Computed values

A 2D sheet of germanium monoselenide (uniaxial strain εxx = +3%, x ∥ shortest lattice vector) was studied in DFT-LDA (remark: doubtful: the k-points may have missed a band edge, or a crossing of bands), where its ionisation energy equals 4.64 eV.
TaVO5 (Pm, #6) (at p = 3 GPa) was studied in r2SCAN meta-GGA, where its calculated minimum vertical band gap equals 1.676 eV.